Computed values

| formula | symmetry | functional | result |
|---|---|---|---|
| ScGaO3 | P6_3cm | r2SCAN | average Bader charge of Sc 2.12 e; average Bader charge of Ga 1.97 e; average Bader charge of O -1.37 e |
| Sr2Au3P | Pmm2 | r2SCAN | (ρλ)_max (worst transport axis) 42.1 ×10⁻¹⁶ Ω m² |